1. BaSi$_{4}$O$_{9}$ (C2): DFT (PBEsol) lowest optical phonon at the zone centre (negative if imaginary) 39.50 cm⁻¹, mean electronic relative permittivity 3.153, long-wavelength refractive index (mean over directions) 1.776
2. D019 Fe$_{3}$Ga (P6$_{3}$/mmc), +3% equibiaxial strain in (0001): AM05 net moment 1.64 μB per atom
3. Ba$_{2}$Sr$_{2}$Zn (I4/mmm): r2SCAN meta-GGA lattice constant a 4.187 Å, lattice constant c 27.82 Å, density 3.508 g/cm³, mean distance to the nearest neighbour 3.787 Å, shortest distance from Zn to its first shell of neighbours 3.521 Å, longest distance from Zn to its first shell of neighbours 3.521 Å
4. PbLa$_{2}$ZrO$_{6}$ (R32): DFT (PBEsol) hole mass (harmonic mean over directions) 2.128 m_e
5. Fe$_{2}$Al$_{2}$Si (P$\bar{3}$m1): HSE06 hybrid DFT (remark: without LO-TO splitting) top optical phonon 409 cm⁻¹
6. L12 VCo$_{3}$: DFT (PBEsol) density of states within about 0.2 eV of the Fermi level 0.861 states/eV per atom, mean Fermi velocity 2.760 10⁵ m/s
7. BaCaPb (P4/nmm): PET-OMat-S (machine-learned potential) (remark: without LO-TO splitting) top optical phonon 175 cm⁻¹
8. LuOH (F$\bar{4}$3m): DFT (PBEsol) static permittivity 15.9